Crystal; Space group; Method; Calculated band gap [eV]
SrSO₄; I4₁/a; HSE06; 7.9
AlSbOF6; C2/m; HSE06; 5.1
Lu₂CI₂; P4̄m2; r2SCAN+rVV10; 0.0
InWRu₂; Fm3̄m; r²SCAN; 0.0